DFT results

LDA gives a freestanding sheet of MoSeTe (P-3m1) (2 monolayers) an ionization potential of 4.32 eV.

HSE06@PBE gives a freestanding sheet of BN (P-6m2) (1L nanosheet) an ionization potential of 6.64 eV.

HSE06+D3(BJ)-ATM predicts that Ga substituting for In in a sheet of BiInSe3 (under -0.8% of biaxial strain in its plane, 1 in 7) (remark: doubtful) has an ionization potential of 6.50 eV.

PBE gives the (11-20) surface of Al2CTe (R3m) (10.8 Å film) an ionization potential of 4.60 eV.

PBEsol predicts that the (10-10) surface of Sc2InAl3N6 (P31m) (4.9 Å film) has an ionization potential of 4.38 eV.

PBEsol gives the (100) surface of ScNbO4 (Pmn21) (8.5 Å film) an ionization potential of 5.83 eV.

rev-vdW-DF2 gives a freestanding sheet of ordered Sn0.5Ge0.5Se (P2_1/m) (2 monolayers) an ionization potential of 4.89 eV.

HSE06 predicts that the (110) surface of Cs2Ga2Br3Cl3 (Fmm2) (7.5 Å film) has an ionization potential of 6.20 eV.

PBE+D3(BJ) gives a freestanding sheet of Sb2SeTe2 (R3m) (2 monolayers) (remark: doubtful) an ionization potential of 4.43 eV.

PBE+D3(BJ) predicts that a freestanding sheet of MnBiSbTe4 (R3m) (1L nanosheet) has an ionization potential of 4.45 eV.

PBEsol gives a MnHgSeTe(11-20) slab (P3m1) (4.4 Å thick layer) (remark: not the ground state) an ionization potential of 4.90 eV.

r²SCAN+D3(BJ)-ATM gives the (010) surface of ScIn2Cu3O6 (C2/m) (14.8 Å film) an ionization potential of 4.28 eV.

PBE0@PBE gives a cotunnite-type CaH2(010) slab (7.1 Å thick layer) an ionization potential of 5.36 eV.

PBE predicts that an ordered InP0.5Sb0.5(11-20) slab (R3m) (4.4 Å thick layer) has an ionization potential of 4.93 eV.

LDA predicts that a 3C-SiC(110) slab (F-43m) (H-capped slab of thickness 4.7 Å) has an ionization potential of 5.40 eV.

PBE gives a freestanding sheet of ordered PtTe0.5S1.5 an ionization potential of 5.72 eV.

HSE06 predicts that a freestanding sheet of FePTe3 has an ionization potential of 5.80 eV.

PBEsol gives the (11-20) surface of ferroelectric LiNbO3 (R3c) (10.4 Å film) an ionization potential of 6.71 eV.

PBE0+D3(BJ)-ATM gives a sheet of Al3Ga5Te2Se2S4 (remark: doubtful) an ionization potential of 6.42 eV.

HSE06@PBE gives a KMgAs(100) slab (P4/nmm) (9.2 Å thick layer) an ionization potential of 3.92 eV.

BLYP predicts that a freestanding sheet of SnHfO3 (R-3) (1L nanosheet) has an ionization potential of 5.34 eV.

LAK gives a TiO2(010) slab (Pnma) (9.4 Å thick layer) an ionization potential of 7.73 eV. In the lab, TiO2 (phase not stated) shows an ionisation energy of 7.3 eV.

PBEsol predicts that the (100) surface of Sn2ZnO3 (C2/m) (8.9 Å film) has an ionization potential of 4.99 eV.

HSE06@PBE predicts that a freestanding sheet of 4H-PbI2 (1L nanosheet) has an ionization potential of 6.81 eV.

PBEsol gives the (001) surface of KO4Br (I41/a) (9.8 Å film) an ionization potential of 7.61 eV.

PBEsol predicts that a neutral Se monovacancy in a sheet of ordered AlSe0.5S0.5 (supercell of 36 atoms) (remark: doubtful) has an ionization potential of 5.63 eV.

r2SCAN predicts that a freestanding sheet of ordered In0.75Ga0.25S (remark: doubtful) has an ionization potential of 6.46 eV.

PBE+D3(BJ) gives a freestanding sheet of ordered InSe0.5S0.5 (R3m) (2 monolayers) (remark: doubtful) an ionization potential of 6.05 eV.

HSE06@PBE predicts that an ordered Ga0.5Al0.5N(11-20) slab (P3m1) (7.9 Å thick layer) has an ionization potential of 6.57 eV.

HSE06 predicts that a HfTiCo2Sb2(11-20) slab (R3m) (4.2 Å thick layer) (remark: doubtful: the step to a band edge, which was taken from another method's bands, may not hold here) has an ionization potential of 4.39 eV.

LDA predicts that a beta-Si3N4(0001) slab (P6_3/m) (7.2 Å thick layer) has an ionization potential of 5.99 eV.

rSCAN gives a freestanding sheet of ordered MgBr0.5Cl1.5 an ionization potential of 7.03 eV.